According to HSE06 hybrid DFT, P on Ga's site in wurtzite GaN in P63mc (in its lowest form at each charge) (remark: not checked against measurements) has a relaxation volume ΔV_rel of the +2 charge state, Fermi energy at the valence band edge of -5.2 Å3, a defect relaxation volume in charge state +2 at E_F = E_CBM of 7.0 Å3, a gradient of formation energy against tensile biaxial strain, (001) plane, charge +2, p-type limit (E_F at VBM) of 50 meV/% and a strain coefficient of the formation energy for uniaxial stress along [100], tension positive, charge state q = +2, E_F = VBM of 17 meV/%.
At the HSEsol level, a C-for-N substitution in orthorhombic Si₂N₂O in #36 (most stable geometry for each charge state) (remark: not checked against measurements) shows a relaxation volume ΔV_rel of the +1 charge state, Fermi energy at the valence band edge of 2.3 Å3, a defect relaxation volume in charge state +1 at E_F = E_CBM of 11.7 Å3, a gradient of formation energy against tensile biaxial strain, (001) plane, charge +1, p-type limit (E_F at VBM) of 10 meV/% and a strain coefficient of the formation energy for uniaxial stress along [100], tension positive, charge state q = +1, E_F = VBM of 15 meV/%.
According to DD-r²SCAN, an As antisite on the Ga site next to an O-for-As substitution in cubic GaAs (most stable geometry for each charge state) has a relaxation volume ΔV_rel of the -1 charge state, Fermi energy at the valence band edge of -13.6 Å3, a defect relaxation volume in charge state -1 at E_F = E_CBM of -31.8 Å3, a (dE_f/dε_∥)_min over orientations, (001) biaxial strain, tension positive, q = -1, E_F = E_VBM of 13 meV/%, a maximum dE_f/dε over defect orientations for biaxial tensile strain in the (001) plane, q = -1, E_F at the VBM of 191 meV/%, a dE_f/dε for uniaxial stress ∥ [110] (ε > 0 in tension, q = -1, E_F = E_VBM, min. over orientations) of -20 meV/% and a maximum strain derivative of the defect formation energy over orientations, uniaxial tension along [110], charge state -1, Fermi level at the VBM of 147 meV/%.
According to r2SCAN meta-GGA, a Mo-site vacancy in monoclinic Al₈Mo₃ in #12 (site with mult. 2, site symm. 2/m, unit cell with beta = 101°) has an Ω_rel (supercell size: 99 sites) of -1.6 Å3.
At the HSE06 hybrid DFT level, an Os-for-Zr substitution in monoclinic ZrO₂ in #14 (most stable geometry for each charge state) (remark: not checked against measurements) shows a relaxation volume ΔV_rel of the -1 charge state, Fermi energy at the valence band edge of -0.4 Å3 and a defect relaxation volume in charge state -1 at E_F = E_CBM of 0.1 Å3.
According to DD-r²SCAN, a N-for-O substitution next to H in an interstitial position in wurtzite ZnO in #186 (most stable geometry for each charge state) (remark: not checked against measurements) has a relaxation volume in charge state 0 of 3.0 Å3, a biaxial strain coefficient of the formation energy, (001) plane, tensile strain positive, charge state q = 0 of -3 meV/%, a rate of change of the formation energy with uniaxial-stress tensile strain along [100], q = 0, lowest value over orientations of -27 meV/% and a rate of change of the formation energy with uniaxial-stress tensile strain along [100], q = 0, highest value over orientations of 13 meV/%.
According to DFT (PBEsol), H in an interstitial position in wurtzite BeO (in the most stable geometry along its diffusion pathway) (remark: not checked against measurements) has a relaxation volume ΔV_rel of the -1 charge state, Fermi energy at the valence band edge of 6.5 Å3 and a defect relaxation volume in charge state -1 at E_F = E_CBM of -1.2 Å3.
At the r2SCAN meta-GGA level, an Os-site vacancy in cubic OsAl in #221 shows an Ω_rel (supercell size: 216 sites) of -2.2 Å3 and a separation between the vacancy center and the closest aluminum atom of 2.56 angstrom.
According to HSE06 hybrid DFT, a F-for-O substitution next to H in an interstitial position in baddeleyite-type HfO₂ (most stable geometry for each charge state) (remark: the pair may not be bound; not checked against measurements) has a relaxation volume ΔV_rel of the +2 charge state, Fermi energy at the valence band edge of 1.4 Å3, a defect relaxation volume in charge state +2 at E_F = E_CBM of 1.5 Å3, a gradient of formation energy against tensile biaxial strain, (001) plane, charge +2, p-type limit (E_F at VBM) of -23 meV/% and a strain coefficient of the formation energy for uniaxial stress along [100], tension positive, charge state q = +2, E_F = VBM of 45 meV/%.
According to DD-r²SCAN, a C-site vacancy next to H in an interstitial position in 4H-SiC (most stable geometry for each charge state) (remark: not checked against measurements) has a relaxation volume in charge state 0 of 1.5 Å3, a biaxial strain coefficient of the formation energy, (001) plane, tensile strain positive, charge state q = 0 of 59 meV/%, a rate of change of the formation energy with uniaxial-stress tensile strain along [100], q = 0, lowest value over orientations of -40 meV/% and a rate of change of the formation energy with uniaxial-stress tensile strain along [100], q = 0, highest value over orientations of 151 meV/%.
According to r2SCAN meta-GGA, substitutional Sn in cubic Ta in #229 has an Ω_rel (supercell size: 216 sites) of 3.0 Å3, a shortest defect–Ta distance of 2.95 angstrom and a Bader charge on the Sn point-defect atom of -0.83 e.
At the r2SCAN meta-GGA level, Au in an interstitial position in bixbyite In₂O₃ (in the most stable geometry along its diffusion pathway) (remark: not checked against measurements) shows a relaxation volume ΔV_rel of the +3 charge state, Fermi energy at the valence band edge of 20.6 Å3 and a defect relaxation volume in charge state +3 at E_F = E_CBM of 36.8 Å3.
According to r2SCAN meta-GGA, a Mg-for-Sn substitution in rutile SnO₂ in #136 (most stable geometry for each charge state) (remark: not checked against measurements) has a relaxation volume ΔV_rel of the -2 charge state, Fermi energy at the valence band edge of 1.7 Å3, a defect relaxation volume in charge state -2 at E_F = E_CBM of -15.5 Å3, a gradient of formation energy against tensile biaxial strain, (001) plane, charge -2, p-type limit (E_F at VBM) of -47 meV/% and a strain coefficient of the formation energy for uniaxial stress along [100], tension positive, charge state q = -2, E_F = VBM of -9 meV/%.
According to r²SCAN (VASP), Ga on Si's site at the coherent twin boundary on (111) in cubic Si in #227 (0 charge state, its own carrier present, heavy-doping regime) has a relaxation volume at a bulk-like site far from the fault plane of 2.6 Å3.
According to r2SCAN meta-GGA, W on In's site next to interstitial F in InGaZnO4 in P2/m (with its cations ordered, in its lowest form at each charge) (remark: not checked against measurements) has a relaxation volume ΔV_rel of the +2 charge state, Fermi energy at the valence band edge of 11.0 Å3, a defect relaxation volume in charge state +2 at E_F = E_CBM of 17.3 Å3, a gradient of formation energy against tensile biaxial strain, (001) plane, charge +2, p-type limit (E_F at VBM) of 70 meV/% and a strain coefficient of the formation energy for uniaxial stress along [100], tension positive, charge state q = +2, E_F = VBM of 54 meV/%.
At the HSE06 hybrid DFT level, a C-for-As substitution next to an O-for-As substitution in B3 AlAs (most stable geometry for each charge state) (remark: the pair may not be bound; not checked against measurements) shows a relaxation volume ΔV_rel of the -2 charge state, Fermi energy at the valence band edge of -52.6 Å3, a defect relaxation volume in charge state -2 at E_F = E_CBM of -46.0 Å3, a (dE_f/dε_∥)_min over orientations, (001) biaxial strain, tension positive, q = -2, E_F = E_VBM of 201 meV/%, a maximum dE_f/dε over defect orientations for biaxial tensile strain in the (001) plane, q = -2, E_F at the VBM of 377 meV/%, a dE_f/dε for uniaxial stress ∥ [110] (ε > 0 in tension, q = -2, E_F = E_VBM, min. over orientations) of 49 meV/% and a maximum strain derivative of the defect formation energy over orientations, uniaxial tension along [110], charge state -2, Fermi level at the VBM of 188 meV/%.
According to r2SCAN meta-GGA, Sc on W's site in W in Im-3m has an Ω_rel (supercell size: 216 sites) of 2.5 Å3, a shortest defect–W distance of 2.79 angstrom and a Bader charge on the Sc point-defect atom of 1.40 e.
According to r2SCAN meta-GGA, a Cu-for-Sc substitution in L12 Al₃Sc in #221 (remark: not checked against measurements) has a relaxation volume of -4.1 Å3, a (dE_f/dε_∥)_min over orientations, (001) biaxial strain, tension positive of 32 meV/%, a maximum dE_f/dε over defect orientations for biaxial tensile strain in the (001) plane of 52 meV/%, a rate of change of the formation energy with uniaxial-stress tensile strain along [100], lowest value over orientations of 5 meV/% and a maximum ∂E_form/∂ε over orientations, uniaxial tension along [100] with lateral relaxation of 21 meV/%.
At the HSE06 hybrid DFT level, Hg on Ga's site in beta-Ga2O3 in C2/m (in its lowest form at each charge) (remark: not checked against measurements) shows a relaxation volume ΔV_rel of the +1 charge state, Fermi energy at the valence band edge of 9.5 Å3 and a defect relaxation volume in charge state +1 at E_F = E_CBM of 16.9 Å3.
At the r2SCAN meta-GGA level, Fe in an interstitial position in cubic diamond (C) (in the most stable geometry along its diffusion pathway) (remark: this method missed its lab check) shows a relaxation volume ΔV_rel of the +1 charge state, Fermi energy at the valence band edge of 15.3 Å3 and a defect relaxation volume in charge state +1 at E_F = E_CBM of 16.1 Å3.
At the RPBE level, an Ir-for-Ti substitution in C54 TiSi₂ in #70 (remark: not checked against measurements) shows a relaxation volume of -4.7 Å3, a slope of the defect formation energy versus biaxial strain in the (001) plane (tensile positive) of 61 meV/% and a slope of defect formation energy vs. axial tensile strain, uniaxial stress in the [100] direction of 44 meV/%.
At the r2SCAN meta-GGA level, interstitial O diffusion in hexagonal Ru in #194 (rate-limiting transition state for 3D diffusion, O adjacent to 3 Ru) (remark: rough, from a coarse k-mesh) shows a relaxation volume of 11.2 Å3.
According to r2SCAN meta-GGA, Si on Al's site in α-Al2O3 in R-3c (in its lowest form at each charge) (remark: not checked against measurements) has a relaxation volume ΔV_rel of the -1 charge state, Fermi energy at the valence band edge of 9.3 Å3, a defect relaxation volume in charge state -1 at E_F = E_CBM of 1.3 Å3, a gradient of formation energy against tensile biaxial strain, (001) plane, charge -1, p-type limit (E_F at VBM) of -374 meV/% and a strain coefficient of the formation energy for uniaxial stress along [100], tension positive, charge state q = -1, E_F = VBM of -132 meV/%.
At the HSE06 hybrid DFT level, a N-for-P substitution next to H in an interstitial position in cubic GaP (most stable geometry for each charge state) (remark: not checked against measurements) shows a relaxation volume ΔV_rel of the +1 charge state, Fermi energy at the valence band edge of -4.8 Å3, a defect relaxation volume in charge state +1 at E_F = E_CBM of -8.0 Å3, a gradient of formation energy against tensile biaxial strain, (001) plane, charge +1, p-type limit (E_F at VBM) of 30 meV/%, a dE_f/dε for uniaxial stress ∥ [110] (ε > 0 in tension, q = +1, E_F = E_VBM, min. over orientations) of -24 meV/% and a maximum strain derivative of the defect formation energy over orientations, uniaxial tension along [110], charge state +1, Fermi level at the VBM of 53 meV/%.